First-principles data

- MgCu4Tl (space group F-43m, cubic): hybrid DFT (HSE06) (remark: without LO-TO splitting) highest zone-center phonon 273 cm-1
- Ba2CuO3 (space group Immm, orthorhombic), +1.5% isotropic strain within the (001) plane: DFT (PBEsol) density of states within about 0.2 eV of the Fermi level 0.115 states/eV per atom, energy relative to the unstrained cell 3.449 meV/atom, mean in-plane stress, positive in tension 2.154 GPa